compound  space group  method  lowest zone-centre optic mode frequency (negative when imaginary) [cm⁻¹]
Ag$_{2}$Au$_{3}$Ba$_{3}$  Cmcm, orthorhombic  PBEsol  24.08